Calculated properties

| Crystal | Space group | System | Method | Outward relaxation of surface O atoms relative to the slab center [Å] |
|---|---|---|---|---|
| rhenium oxytetrafluoride (001) surface | C2/c | O-terminated, with F and ReF₂ beneath | r2SCAN+rVV10 | 0.08 |